Simulation summary

| compound | symmetry | case | experiment | functional | remark | result |
|---|---|---|---|---|---|---|
| extra carbon atom in an interstitial position near the SiO2/SiC(11-20) boundary (4H polytype) | - | amorphous SiO2 side of interface 1, depth 2.2 Å, bound to 1 O and 1 Si in the +2 charge state, 1 O and 2 Si in the -2 state | - | HSE | one site in one model; one charge is only metastable; includes a wider rearrangement of the stack; the defect moves or rebonds away from this site; this method missed its lab check; includes rebonding | vertical level above valence band of 4H-SiC (charge +2 to +1) 1.77 eV; relaxation energy after the vertical transition (charge +2 to +1) 2.03 eV; mass-weighted displacement ΔQ between the charge states (+2/+1) 14.6 amu^½ Å |
| gaseous HfCl(OH)2⁻ | - | singlet, anion of: chlorodihydroxohafnium | - | ωB97X-D3(BJ) | - | zero-point energy 0.656 eV; lowest harmonic wavenumber 79 cm-1; highest harmonic wavenumber 3760 cm-1 |
| zirconium trialuminide | I4/mmm | (101) face, outer planes as cut: Zr/Al/Al/Al at depths of 0.0/0.5/1.0/1.5 Å, axes: 4.0 × 4.0 × 17.3 Å | ZrAl3 (phase not stated): work function 3.31 eV (1400 K, approximate) | r2SCAN+rVV10//rev-vdW-DF2 | not checked against measurements | work function 3.56 eV |
| H⁺ fragment ion production via e⁻ + NiHF → NiF + H⁺ + 2e⁻ in the gas phase | - | - | - | B2GP-PLYP-D3(BJ)//ωB97X-D3(BJ) | not checked against measurements | thermochemical threshold energy at 0 K 15.93 eV |